DFT results

formula & symmetry & system & theory & remark & result \\
\hline
monoclinic hafnium(IV) oxide & P2$_1$/c & $\mathrm{V_{O}}$-$\mathrm{V_{O}}$, on O bonded to 4 Hf at 2.20 Å on average and O bonded to 3 Hf at 2.08 Å on average, magnetization 0 μB per cell at charge +2 and 1 μB per cell at charge +1, not the lowest-energy form at charge +2 & r²SCAN & the pair isn't bound at some charges; the host also self-traps holes; such values missed their lab check & full width at half maximum of the emission band at 0 K for hole capture at charge +1 0.44 eV \\
gallium vacancy near the interface of an Al$_2$O$_3$ layer on the Ga-terminated GaAs(001) surface & - & 6.1 Å into the GaAs from interface 1, the upper cation-terminated (001) face of GaAs against Al2O3, at a site bonded to 4 As, Fermi level at the VBM of GaAs, against α-Ga & r²SCAN & one site in one model; not converged with the cell's size; a broken-symmetry spin state; not checked against measurements & defect formation energy in charge state -1 3.80 eV \\
pristine (010) facet of β-phase Ga$_2$O$_3$ & - & Al atom (in CH3AlCl; bonded to C and Cl, and to 2 O of the surface) of reacted AlMe2Cl (split into CH3AlCl (on Ga and O) and CH3 (on Ga)), adsorbate coverage of 0.73 per nm² & HSE06 ΔSCF on r2SCAN+rVV10 geometries & its lab check passed, but had no case like this; the surface is metastable, as it has a lower form; its calibration, in a metal, may not carry over; other products may be lower & E$_B$(Al 2p3/2) (adsorbate-free surface E$_{vac}$ = 0, calibrated to one experimental line) 80.01 eV \\
Ru(0001) with 1 ML of H in fcc sites & - & C atom (in a molecule with no bond to the surface; bonded to 3 H and Si; one of 3 alike) of intact adsorbed trimethyl(pyrrolidino)silane, adsorbate coverage of 0.99 per nm² & RPBE ΔSCF on r2SCAN+rVV10 geometries & its lab check passed, but had no case like this; the hole is probably overscreened in this small cell & binding energy of the C 1s photoemission line (zero at the Fermi level, calibrated using one measured line) 283.84 eV \\
pristine Pt(111) & - & ordered monolayer of the sulfonic acid C4H10O3S (R-SO3H → RSO3* + ½ H2, R = butyl), 1-molecule cell, 5 molecules/nm² & optB88-vdW on rev-vdW-DF2 geometries & not checked against measurements; noisy by about 0.05 eV & bare-surface work function Φ$_0$ 5.99 eV \\
amorphous-phase Hf$_2$Si$_2$O$_5$N$_2$ & - & reaction Si-O + NH3 → Si-NH2 + H-O of one molecule with one Si-O bond, 1.61 Å Si–O bond, the one site taken for a low TS, attacked Si neighbours 3 O and 1 N, leaving O neighbours 1 Si and 1 Hf, 166° to the bond & PBE0-D3(BJ) on r2SCAN+rVV10 geometries & a learned potential made the glass & calculated supercell bandgap at the Γ point prior to insertion of the molecule 4.85 eV; calculated zone-center band gap of the supercell with the intact molecule next to the reaction site 4.88 eV \\
hydrolysis of the Si–N bond in the silicon nitride cluster model SiF$_3$-N(SiH$_3$)$_2$ by water in aqueous solution & - & 4 additional explicit water molecules, pure water, associative mechanism & ωB97M-V/C-PCM//B3LYP-D4 & this method missed its lab check & G(reactant complex) − G(separated reactants) at 25 °C 34.0 kJ/mol; free energy of intermediate 1 (adduct) at 25 °C with respect to the separated reactants 18.3 kJ/mol; ΔG(separated reactants → TS2) at 25 °C (H transfer) 22.4 kJ/mol; ΔG(separated reactants → adduct Int2) at 25 °C 19.8 kJ/mol; free energy of the H-transfer transition state TS3 relative to the isolated reactants at 25 °C 41.7 kJ/mol; Gibbs energy of the third reaction intermediate (adduct) minus the summed Gibbs energies of the individual reactants at 25 °C 13.1 kJ/mol \\
CCHCO on the (100) surface of iridium & - & - & r2SCAN+rVV10//rev-vdW-DF2 & the same calculation in rev-vdW-DF2 missed its lab check & formation energy E$_f$ with respect to gaseous CH$_4$, H$_2$O and H$_2$ 3.77 eV \\
bilayer of α-In2Se3-type Ga2Te3 (fourfold side up) on α-In2Se3-type Ga2Te3 (fourfold side down) in AbBcA BcAaB stacking & - & stacking notation starts at the bottom, capitals mark anions & rev-vdW-DF2 & not checked against measurements; rough, as the gap is nearly or fully closed; a layer's own planes slip at some shifts, so it may keep its form only by symmetry & valence-band maximum (VBM) vs. vacuum above the slab -4.507 eV; energy of the conduction band bottom with the top-side vacuum level set to zero -4.527 eV \\
amorphous-phase GeSe$_2$ & - & reaction Se-Se + HCl → Se-Cl + H-Se of one molecule with one Se-Se bond, at one 2.4 Å bond picked for a low transition state, with the attacked Se bonded to 1 Ge and 1 Se, and the leaving Se to 1 Ge and 1 Se at an angle of 94° to the bond, at the transition state & r2SCAN+rVV10 & a learned potential made the glass; the highest of 2 saddles & internuclear distance r(Se–Se), attacked atom to leaving atom 3.71 Å; Se–Cl distance (attacked atom to the molecule's Cl) 2.77 Å; Cl(molecule)–H(transferred) distance 3.75 Å; distance of the transferred hydrogen atom from the leaving selenium atom 1.48 Å \\
amorphous oxide with a metal composition of In:Ga:Zn = 3:2:1 & - & O atom (bonded to 2 In and 1 Ga at 1.87 to 2.12 Å), pristine, quenched model 7 & LAK on r2SCAN geometries & such values missed their lab check; a learned potential made the glass & ¹⁷O quadrupole coupling C_Q (eQV_zz/h) 4.80 MHz \\
alpha-quartz silicon(IV) oxide & - & $\mathrm{Al_{Si}}$-$\mathrm{S_{O}}$, charge 0, spin 1/2, about C1 symmetry, nucleus: O with 2 Si at 1.59 to 1.62 Å, 3.02 Å from the atom with the most spin & r2SCAN on HSE06 geometries & - & C$_Q$(¹⁷O) -5.04 MHz; local spin population from Voronoi analysis 0.032 electrons \\